Calculations on the nickel manganese selenide NiMn2Se4 (Fd-3m) with r2SCAN yield a colour CIELAB (L*) of 67, a colour CIELAB (a*) of -2, a colour CIELAB (b*) of -1 and a colour CIELAB (C*) of 3.
With r2SCAN, we obtain for intermetallic BaIr2Zn2 (I4/mmm) a colour CIELAB (L*) of 80, a colour CIELAB (a*) of 1, a colour CIELAB (b*) of 4 and a colour CIELAB (C*) of 4.
Calculations on Ag3InGa3 (P63/mmc) with r2SCAN yield a colour CIELAB (L*) of 93, a colour CIELAB (a*) of 0.00, a colour CIELAB (b*) of 2 and a colour CIELAB (C*) of 2.
Calculations on CrNi6Cu (P4/mmm) with r2SCAN yield a colour CIELAB (L*) of 87, a colour CIELAB (a*) of 0.00, a colour CIELAB (b*) of 3 and a colour CIELAB (C*) of 3.
With r2SCAN, we obtain for the rhodium titanium germanide Rh2TiGe (I4/mmm) a colour CIELAB (L*) of 78, a colour CIELAB (a*) of 1, a colour CIELAB (b*) of -2 and a colour CIELAB (C*) of 3.
With r2SCAN, we obtain for NbSnSb (Fddd) a colour CIELAB (L*) of 78, a colour CIELAB (a*) of 0.00, a colour CIELAB (b*) of 1 and a colour CIELAB (C*) of 1.
Calculations on intermetallic LaNi6Sn6 (Immm) with r2SCAN yield a colour CIELAB (L*) of 75, a colour CIELAB (a*) of 1, a colour CIELAB (b*) of 2 and a colour CIELAB (C*) of 2.
Calculations on Ta4NbMo3 (Pmmm) with r2SCAN yield a colour CIELAB (L*) of 76, a colour CIELAB (a*) of 3, a colour CIELAB (b*) of 0.00 and a colour CIELAB (C*) of 3.
Calculations on intermetallic AuInSn (F-43m) with r2SCAN yield a colour CIELAB (L*) of 90, a colour CIELAB (a*) of -5, a colour CIELAB (b*) of 8 and a colour CIELAB (C*) of 9.
Calculations on the plutonium fluoride Pu3F8 (Pm-3m) with r²SCAN+U yield a colour CIELAB (L*) of 30, a colour CIELAB (a*) of 3, a colour CIELAB (b*) of -7 and a colour CIELAB (C*) of 8.
Calculations on intermetallic La3Pd4 (Cmcm) with r2SCAN yield a colour CIELAB (L*) of 72, a colour CIELAB (a*) of 5, a colour CIELAB (b*) of 4 and a colour CIELAB (C*) of 7.
With r2SCAN, we obtain for TiVInC (P-6m2) a colour CIELAB (L*) of 76, a colour CIELAB (a*) of -3, a colour CIELAB (b*) of 1 and a colour CIELAB (C*) of 3.
Calculations on the niobium nickel silicide Nb9Ni4Si (I4/mcm) with r2SCAN yield a colour CIELAB (L*) of 83, a colour CIELAB (a*) of 1, a colour CIELAB (b*) of 1 and a colour CIELAB (C*) of 2.
Calculations on Ba10As4O3 (I4/mmm) with r²SCAN+rVV10 yield a colour CIELAB (L*) of 59, a colour CIELAB (a*) of -3, a colour CIELAB (b*) of -7 and a colour CIELAB (C*) of 8.
With r2SCAN, we obtain for Y10Sn4C3 (I4/mmm) a colour CIELAB (L*) of 72, a colour CIELAB (a*) of 0.00, a colour CIELAB (b*) of 5 and a colour CIELAB (C*) of 5.
With r2SCAN, we obtain for the calcium indium silicide Ca4In3Si (Pmm2) a colour CIELAB (L*) of 77, a colour CIELAB (a*) of -1, a colour CIELAB (b*) of 8 and a colour CIELAB (C*) of 8.
Calculations on intermetallic Y3Tl5 (Cmcm) with r2SCAN yield a colour CIELAB (L*) of 81, a colour CIELAB (a*) of 1, a colour CIELAB (b*) of 2 and a colour CIELAB (C*) of 2.
With r2SCAN, we obtain for CaNi4AsP2 (P4/mmm) a colour CIELAB (L*) of 69, a colour CIELAB (a*) of -1, a colour CIELAB (b*) of 0.00 and a colour CIELAB (C*) of 1.
Calculations on intermetallic La2Mg3Pd2Al (Cm) with r2SCAN yield a colour CIELAB (L*) of 83, a colour CIELAB (a*) of -2, a colour CIELAB (b*) of 3 and a colour CIELAB (C*) of 4.
With r2SCAN, we obtain for intermetallic YNi5Ga7 (Imm2) a colour CIELAB (L*) of 74, a colour CIELAB (a*) of 1, a colour CIELAB (b*) of 0.00 and a colour CIELAB (C*) of 1.
Calculations on intermetallic ScCu9Ga2 (R-3m) with r2SCAN yield a colour CIELAB (L*) of 85, a colour CIELAB (a*) of 2, a colour CIELAB (b*) of 3 and a colour CIELAB (C*) of 4.
Calculations on the chromium manganese antimonide CrMnSb2 (P-3m1) with r2SCAN yield a colour CIELAB (L*) of 73, a colour CIELAB (a*) of -1, a colour CIELAB (b*) of 0.00 and a colour CIELAB (C*) of 1.
With r2SCAN, we obtain for intermetallic Zr2NbGa (P4/mmm) a colour CIELAB (L*) of 77, a colour CIELAB (a*) of 3, a colour CIELAB (b*) of -3 and a colour CIELAB (C*) of 5.
Calculations on CaZn4Ge2 (P2/m) with r2SCAN yield a colour CIELAB (L*) of 81, a colour CIELAB (a*) of -1, a colour CIELAB (b*) of -4 and a colour CIELAB (C*) of 4.